Calculated properties

With binary-encounter-Bethe (BEB) theory on G0W0 levels//ωB97X-D3(BJ), we obtain for gaseous P(NHMe)3 (name: tris(methylamino)phosphine) (remark: not checked against measurements) an electron-impact total ionization cross section (TICS) at 70 eV of 21.1 Å², an electron-impact total ionization cross section (TICS) at 100 eV of 20.4 Å², an electron-impact total ionization cross section (TICS) at 200 eV of 16.1 Å², an electron-impact total ionization cross section (TICS) at 500 eV of 9.36 Å² and an electron-impact total ionization cross section (TICS) at 1000 eV of 5.65 Å².

With binary-encounter-Bethe (BEB) theory on G0W0 levels//ωB97X-D3(BJ), we obtain for gaseous GeH2(C2H4) (name: (ethylene)dihydridogermanium) (remark: not checked against measurements) an electron-impact total ionization cross section (TICS) at 70 eV of 10.8 Å², an electron-impact total ionization cross section (TICS) at 100 eV of 10.1 Å², an electron-impact total ionization cross section (TICS) at 200 eV of 7.50 Å², an electron-impact total ionization cross section (TICS) at 500 eV of 4.21 Å² and an electron-impact total ionization cross section (TICS) at 1000 eV of 2.50 Å².